At the r²SCAN+rVV10 level, the reaction 2 Sb (top layer) → Sb2(g) + a dimer vacancy (desorption of a group V dimer) at the two atoms of one dimer (bare Sb and bare Sb) on clean antimony-terminated germanium (001) surface, 2×1 (2.56 nm² supercell) (remark: not checked against measurements; for the first to leave a perfect terrace) shows a reaction energy (to the separated products) of 5.18 eV. According to LAK on r²SCAN geometries, an In atom (bonded to 5 O; 2.69 Å from the defect) at interstitial H (charge +1; as a hydroxyl; nearest metals Ga at 2.4 Å, In at 2.7 Å, In at 2.7 Å, Ga at 3.0 Å and Zn at 3.3 Å) in amorphous In-Ga-Zn-O (In:Ga:Zn = 1:3:2) (remark: such values missed their lab check, which had only other elements; a learned potential made the glass) has a quadrupole coupling C_Q of ¹¹⁵In of 156 MHz.